At the PBE0-D3(BJ)//ωB97X-D3(BJ) level, gaseous CoF(OH) (name: fluoro(hydroxo)cobalt) (remark: not checked against measurements; not a one-electron transition, so may not be a spectrum's first strong band) shows a first vertical ionization energy of 10.23 eV.
According to ωB97M-V//ωB97X-D3(BJ), gaseous Cr(PF3)2 (name: bis(trifluorophosphine)chromium) (remark: not checked against measurements) has a first vertical ionization energy of 6.70 eV, an adiabatic ionization energy (AIE) of 5.46 eV, an EA_v of 1.13 eV, an adiabatic electron affinity Eea of 1.33 eV and an anion VDE of 1.50 eV.
According to ωB97M-V//ωB97X-D3(BJ), gaseous GeMe2(NH2) (name: amidodimethylgermanium) (remark: not checked against measurements) has a first vertical ionization energy of 7.01 eV, an adiabatic ionization energy (AIE) of 5.92 eV, an EA_v of 0.49 eV, an adiabatic electron affinity Eea of 1.24 eV and an anion VDE of 1.95 eV.
At the r2SCAN-D4//ωB97X-D3(BJ) level, gaseous TaS2 (name: tantalum disulfide) (remark: not checked against measurements) shows a first vertical ionization energy of 8.40 eV, an adiabatic ionization energy (AIE) of 8.36 eV, an EA_v of 2.21 eV, an adiabatic electron affinity Eea of 2.27 eV and an anion VDE of 2.48 eV.
At the CCSD(T)//ωB97X-D3(BJ) level, gaseous WCp (name: (cyclopentadienyl)tungsten) (remark: not checked against measurements; a ground state's spin is unsure; a structure keeps a stray imaginary mode) shows a first vertical ionization energy of 6.19 eV, an EA_v of 0.97 eV and an adiabatic electron affinity Eea of 1.02 eV.
According to r2SCAN-D4//ωB97X-D3(BJ), gaseous Si(OMe)2(OiPr) (name: isopropoxodimethoxosilicon) (remark: not checked against measurements) has a first vertical ionization energy of 7.47 eV, an adiabatic ionization energy (AIE) of 6.03 eV, an EA_v of 0.39 eV, an adiabatic electron affinity Eea of 1.26 eV and an anion VDE of 2.11 eV.
According to PBE0-D3(BJ)//ωB97X-D3(BJ), gaseous Se(vinyl)2 (name: divinylselenium) (remark: not checked against measurements) has a first vertical ionization energy of 8.02 eV and an adiabatic ionization energy (AIE) of 7.75 eV.
According to PBE0-D3(BJ)//ωB97X-D3(BJ), gaseous Ag(NH3) (name: amminesilver) (remark: not checked against measurements) has a first vertical ionization energy of 6.07 eV, an adiabatic ionization energy (AIE) of 5.91 eV, an EA_v of 0.51 eV, an adiabatic EA (anion relaxes to weakly associated fragments) of 1.12 eV and a VDE of the anion (dissociated into weakly bound fragments) of 1.34 eV.
According to PBE0-D3(BJ)//ωB97X-D3(BJ), gaseous Si(NMe2)3(OEt) (name: tris(dimethylamino)(ethoxy)silane) (remark: not checked against measurements) has a first vertical ionization energy of 7.39 eV and an adiabatic ionization energy (AIE) of 6.94 eV.
According to CCSD(T)//ωB97X-D3(BJ), gaseous CFClI2 (name: chlorofluorodiiodomethane) has a first vertical ionization energy of 9.52 eV.
According to B2GP-PLYP-D3(BJ)//ωB97X-D3(BJ), gaseous CI3 (name: triiodomethyl radical) (remark: not checked against measurements) has a first vertical ionization energy of 7.34 eV, an EA_v of 1.26 eV, an adiabatic electron affinity Eea of 2.38 eV and an anion VDE of 3.07 eV.
According to ωB97M-V//ωB97X-D3(BJ), gaseous GeO(OH) (name: hydroxooxogermanium) (remark: not checked against measurements; spin-contaminated) has a first vertical ionization energy of 10.55 eV.
At the r2SCAN-D4//ωB97X-D3(BJ) level, gaseous MoCp2H (name: bis(cyclopentadienyl)hydridomolybdenum) (remark: not checked against measurements) shows a first vertical ionization energy of 6.15 eV, an adiabatic ionization energy (AIE) of 6.00 eV, an EA_v of 0.45 eV, an adiabatic electron affinity Eea of 0.61 eV and an anion VDE of 0.65 eV.
At the PBE0-D3(BJ)//ωB97X-D3(BJ) level, gaseous Mo(cod)(CO) (name: carbonyl(1,5-cyclooctadiene)molybdenum) (remark: not checked against measurements) shows a first vertical ionization energy of 6.12 eV, an adiabatic ionization energy (AIE) of 5.75 eV, an EA_v of 0.32 eV, an adiabatic electron affinity Eea of 0.92 eV and an anion VDE of 1.46 eV.
At the PBE0-D3(BJ)//ωB97X-D3(BJ) level, gaseous ClF2 (name: chlorine difluoride) (remark: not checked against measurements) shows a first vertical ionization energy of 12.56 eV, an adiabatic ionization energy (AIE) of 10.91 eV, an EA_v of 3.35 eV, an adiabatic electron affinity Eea of 4.48 eV and an anion VDE of 5.00 eV.
At the PBE0-D3(BJ)//ωB97X-D3(BJ) level, gaseous BMeBr2 (name: dibromo(methyl)borane) shows a first vertical ionization energy of 10.23 eV and an adiabatic ionization energy (AIE) of 9.92 eV.
At the B2GP-PLYP-D3(BJ)//ωB97X-D3(BJ) level, gaseous Y(NH2) (name: amidoyttrium) (remark: not checked against measurements) shows a first vertical ionization energy of 6.03 eV and an adiabatic ionization energy (AIE) of 6.01 eV.
At the PBE0-D3(BJ)//ωB97X-D3(BJ) level, gaseous MnCp (name: (cyclopentadienyl)manganese) shows a first vertical ionization energy of 6.90 eV and an adiabatic ionization energy (AIE) of 6.72 eV.
At the PBE0-D3(BJ)//ωB97X-D3(BJ) level, gaseous HfCp2F2 (name: bis(cyclopentadienyl)difluorohafnium) (remark: not checked against measurements) shows a first vertical ionization energy of 8.47 eV and an adiabatic ionization energy (AIE) of 8.17 eV.
At the PBE0-D3(BJ)//ωB97X-D3(BJ) level, gaseous TeI4 (name: tellurium tetraiodide) (remark: not checked against measurements) shows a first vertical ionization energy of 8.34 eV, an adiabatic IP (cation undergoes rearrangement) of 7.94 eV and an adiabatic electron affinity Eea of 3.66 eV.
At the r2SCAN-D4//ωB97X-D3(BJ) level, gaseous GeCp2 (name: bis(cyclopentadienyl)germanium) (remark: not checked against measurements) shows a first vertical ionization energy of 7.61 eV, an adiabatic IE to a weakly bound cationic complex of fragments of 7.22 eV, an adiabatic electron affinity EA_ad (anion undergoes rearrangement) of 0.36 eV and an anion VDE (rearranged anion structure) of 1.35 eV.
According to ωB97M-V//ωB97X-D3(BJ), gaseous MoCpH(CO)3 (name: tricarbonyl(cyclopentadienyl)hydridomolybdenum) (remark: not checked against measurements) has a first vertical ionization energy of 7.88 eV, an adiabatic ionization energy (AIE) of 7.43 eV and an anion VDE (rearranged anion structure) of 1.73 eV.
At the ωB97M-V//ωB97X-D3(BJ) level, gaseous TaF5(AsH3) (name: (arsine)pentafluorotantalum) (remark: not checked against measurements) shows a first vertical ionization energy of 11.72 eV, an adiabatic IE to a weakly bound cationic complex of fragments of 9.64 eV, an EA_v of 0.22 eV, an adiabatic electron affinity Eea of 0.91 eV and an anion VDE of 1.72 eV.
According to ωB97M-V//ωB97X-D3(BJ), gaseous PbO2 (name: lead dioxide) (remark: not checked against measurements) has a first vertical ionization energy of 10.67 eV, an EA_v of 1.02 eV, an adiabatic electron affinity Eea of 2.37 eV and an anion VDE of 2.91 eV.
According to PBE0-D3(BJ)//ωB97X-D3(BJ), gaseous GaH2Cl (name: chlorodihydridogallium) has a first vertical ionization energy of 10.76 eV.
According to PBE0-D3(BJ)//ωB97X-D3(BJ), gaseous GeH2(iBu) (name: dihydrido(isobutyl)germanium) (remark: not checked against measurements) has a first vertical ionization energy of 7.83 eV, an adiabatic ionization energy (AIE) of 6.86 eV, an EA_v of 0.74 eV, an adiabatic electron affinity Eea of 1.42 eV and an anion VDE of 1.94 eV.
According to PBE0-D3(BJ)//ωB97X-D3(BJ), gaseous 1-C6H12 (name: 1-hexene) has a first vertical ionization energy of 9.36 eV and an adiabatic ionization energy (AIE) of 8.98 eV.
At the PBE0-D3(BJ)//ωB97X-D3(BJ) level, gaseous Rh(PF3)2 (name: bis(trifluorophosphine)rhodium) (remark: not checked against measurements) shows a first vertical ionization energy of 8.19 eV, an adiabatic ionization energy (AIE) of 7.52 eV, an EA_v of 1.62 eV, an adiabatic electron affinity Eea of 2.43 eV and an anion VDE of 3.19 eV.
According to PBE0-D3(BJ)//ωB97X-D3(BJ), gaseous AlMe(dmae) (name: (2-dimethylaminoethoxo)(methyl)aluminium) (remark: not checked against measurements) has a first vertical ionization energy of 6.06 eV, an adiabatic ionization energy (AIE) of 4.95 eV, an EA_v of -0.10 eV, an adiabatic electron affinity Eea of 0.26 eV and an anion VDE of 0.63 eV.
At the CCSD(T)//ωB97X-D3(BJ) level, gaseous SbMe2(NCO) (name: (isocyanato)dimethylantimony) (remark: not checked against measurements) shows a first vertical ionization energy of 9.04 eV, an adiabatic ionization energy (AIE) of 8.61 eV, an adiabatic electron affinity Eea of 0.54 eV and an anion VDE of 2.08 eV.
At the CCSD(T)//ωB97X-D3(BJ) level, gaseous GeHMeCl (name: chlorohydrido(methyl)germanium) (remark: not checked against measurements) shows a first vertical ionization energy of 8.44 eV, an adiabatic ionization energy (AIE) of 7.41 eV, an EA_v of 1.37 eV, an adiabatic electron affinity Eea of 2.15 eV and an anion VDE of 2.79 eV.
According to ωB97M-V//ωB97X-D3(BJ), gaseous Pd(allyl) (name: (allyl)palladium) (remark: not checked against measurements) has a first vertical ionization energy of 6.48 eV, an adiabatic ionization energy (AIE) of 6.33 eV, an adiabatic electron affinity EA_ad (anion undergoes rearrangement) of 0.80 eV and an anion VDE (rearranged anion structure) of 1.08 eV.